Computed values

formula, symmetry, system, theory, remark, result
InN3Sc2, Immm, uniaxial strain ε = -1% along [010], PET-OMAD-S+D3(BJ) (machine-learned potential), -, elastic strain energy 1.125 meV atom⁻¹; tension-positive uniaxial stress -3.195 GPa
Cd3ZnSe4, Cm, +2% biaxial strain in the (010) plane, SevenNet-0 (machine-learned potential), -, elastic strain energy 4.769 meV atom⁻¹; direction-averaged in-plane stress σ_ip (positive for tension) 1.369 GPa
TaAl, P4/mmm, +2% uniaxial strain along [001], DFT-PBEsol, -, elastic strain energy 3.652 meV atom⁻¹; tension-positive uniaxial stress 3.905 GPa
ordered Na0.5Li0.5NiO2, C2/m, "(001) biaxial strain, ε = +2%", PET-OMat-S (machine-learned potential), -, elastic strain energy 5.578 meV atom⁻¹; direction-averaged in-plane stress σ_ip (positive for tension) 4.544 GPa
C6Si5Sn, P3m1, "(0001) biaxial strain, ε = +1.2%", PBE+D3, doubtful: it includes the strain energy of another functional's geometry, elastic strain energy 6.421 meV atom⁻¹
La4S5O, Cm, -2.4% biaxial strain in the (001) plane, SevenNet-0+D3(BJ) (machine-learned potential), -, elastic strain energy 6.573 meV atom⁻¹; direction-averaged in-plane stress σ_ip (positive for tension) -1.892 GPa
ordered Ge0.875Si0.125, C2/m, "(001) biaxial strain, ε_∥ = +1%, ε_⊥ = 0", PET-OMAD-S (machine-learned potential), -, elastic strain energy 2.295 meV atom⁻¹; direction-averaged in-plane stress σ_ip (positive for tension) 1.594 GPa
orthorhombic GeNi, Pnma, "(001) biaxial strain, ε = +0.75%", PET-OMAD-S (machine-learned potential), -, elastic strain energy 0.988 meV atom⁻¹; direction-averaged in-plane stress σ_ip (positive for tension) 1.590 GPa